First-principles data

Crystal  System  Functional  E_vac − E_CBM [eV]
SrF2  (111) thin film, approximately 10 Å thick  revPBE+D3(BJ)  1.02